1. Ga2Al6N7P in P3m1, No. 156, point defect Zn_{Ga} (next to 1 N), 25% Zn: optPBE-vdW electronic density of states near the Fermi level (within about 0.4 eV) 0.052 states/eV per atom
2. intermetallic NbW6Mo5 in Immm, No. 71, (001) surface, 6.7 Å film: r²SCAN+SOC electronic density of states near the Fermi level (within about 0.2 eV) 0.861 states/eV per atom